{"formula": "ScNiGa", "sg": "No. 62", "xc": "r²SCAN", "Bader partial charge averaged over Sc sites [e]": 1.56, "Bader partial charge averaged over Ni sites [e]": -1.06, "Bader partial charge averaged over Ga sites [e]": -0.49}